First-principles data

Q: What does r2SCAN on r2SCAN+rVV10 geometries give for a vacuum-separated HfO2 (101) slab containing 6 cation planes and constructed from the tetragonal structure (space group P42/nmc) (3.6 × 3.6 × 5.2 Å cell setting, adsorbate-free, 2 Hf-site Sc dopant(s) and 1 vacant O site(s) per 45 Å² cell, dopants at mid-thickness) (remark: not checked against measurements; includes the doped film's leaving its phase)?
A: The solution energy (taking up bixbyite Sc2O3 and giving off monoclinic HfO2) is -0.311 eV per Sc and the doping-induced change in vacuum-level offset (absolute value) is 0.22 eV.